low-density amorphous InGaZnO4 (4.75 g/cm³), O atom (bonded to 2 In and 2 Zn; 2.97 Å from the defect) at an O vacancy (charge +2; the missing O was bonded to 1 In and 3 Zn; nearest metals In at 2.0 Å, Zn at 2.0 Å, Zn at 2.3 Å, Zn at 3.1 Å and Zn at 3.2 Å); DFT (r2SCAN) (remark: not checked against measurements; a learned potential made the glass; without the cell's charged background, about 0.2 eV higher per unit of positive charge; with the core hole its sign may differ); initial-state O 1s core-level binding energy shift relative to the O average in the defect-free film 0.02 eV; O 1s binding energy shift in the initial-state approximation, relative to the same atom without the defect 0.17 eV